formula, symmetry, case, theory, remark, result
ordered Hf0.5Zr0.5O2, Pc, "substitutional La impurity at the Zr site, polar orthorhombic phase, Hf and Zr in alternate (001) planes, charge -1, atom: Zr with 7 O at 1.98 to 2.30 Å, 3.8 Å from the defect", DFT (r2SCAN), -, Zr Bader charge q (ground state) 2.65 e; Bader charge difference Δq of Zr (defective minus pristine crystal) -0.02 e
monoclinic ZrO2, P21/c, "Si on Zr's site next to interstitial F, charge -1", DFT (r2SCAN), -, "Q_Zr (Bader, single atom at r = 3.7 Å from the defect centre) 2.65 e; Q_O (Bader, single atom at r = 3.7 Å from the defect centre) -1.37 e; Q_O (Bader, single atom at r = 3.8 Å from the defect centre) -1.29 e; Q_O (Bader, single atom at r = 4.4 Å from the defect centre) -1.29 e"
α-cristobalite SiO2(101) surface with 4.9 single silanol groups per nm², -, "Zr atom (in C6H18N3Zr; bonded to 3 N, and to 2 O of the surface) of the adsorbed product of the step O-H* + Zr(NMe2)4 → O-Zr(NMe2)3* + HNMe2, at a coverage of 0.61/nm²", r2SCAN on r2SCAN+rVV10 geometries, the product may have lower forms, "ground-state QTAIM charge of Zr 2.44 e; Bader charge on core-ionised Zr, counting the hole's positive charge 2.39 e; number of electrons gained by the adsorbate on core-hole formation from Bader analysis, which overestimates the charge transfer 0.22"
clean α-Al2O3(0001) surface, -, "Zr atom (bonded to 4 N, and to 3 O of the surface) of intact adsorbed Zr(NEtMe)4, at a coverage of 0.73/nm²", r2SCAN on r2SCAN+rVV10 geometries, -, "ground-state QTAIM charge of Zr 2.48 e; Bader charge on core-ionised Zr, counting the hole's positive charge 2.36 e; number of electrons gained by the adsorbate on core-hole formation from Bader analysis, which overestimates the charge transfer 0.31"
baddeleyite-type HfO2, -, "substitutional Zr impurity at the Hf site next to a H interstitial, charge -1, atom: Zr with 1 H at 1.98 Å and 7 O at 2.07 to 2.35 Å, part of the defect", DFT (r2SCAN), -, Zr Bader charge q (ground state) 2.58 e
amorphous ZrO2 capacitor with TiN(001) electrodes, -, Zr atom (bonded to 6 O at 2.03 to 2.42 Å and 1 N at 2.32 Å; 2.5 Å into the amorphous ZrO2 from the electrode's outer plane) in a stack, DFT (r2SCAN), "one small model of the interface; the stack has a lower, rebuilt form", ground-state QTAIM charge of Zr 2.63 e; electron gain on the core-hole atom in bands within about 1 eV of the Fermi level 0.88
(0001) face of beta-Si3N4 bearing 6.0 NH2 and 6.0 NH species per square nanometre, -, "Zr atom (in Cl2H2NZr; bonded to N and 2 Cl, and to 4 N of the surface) of the adsorbed product of the step N-ZrCl3* + NH3 → N-ZrCl2(NH2)* + HCl (earlier: ZrCl4 binds at N-H and loses Cl as HCl), at a coverage of 0.67/nm²", r2SCAN on r2SCAN+rVV10 geometries, the product may have lower forms, "ground-state QTAIM charge of Zr 2.46 e; Bader charge on core-ionised Zr, counting the hole's positive charge 2.39 e; number of electrons gained by the adsorbate on core-hole formation from Bader analysis, which overestimates the charge transfer 0.58"